Simulation summary

MeCHO adsorbed on Ru(0001), with a quarter layer of O in hcp hollows (2×2), coverage 0.99 per nm², intact by r2SCAN+rVV10 => E_def,surf 0.03 eV, adsorbate distortion energy 0.04 eV, adsorbate-surface interaction energy relative to the deformed fragments -1.28 eV, nonlocal dispersion contribution to the adsorption energy -0.28 eV